DFT results

compound  symmetry  system  theory  lowest zone-center optical phonon frequency (negative if imaginary) [1/cm]
BaNiO3 (barium nickelate)  P63mc  -1.5% [11-20] uniaxial strain  PBEsol  14.25
Nb3CN2  Amm2  -  HSE06  185.1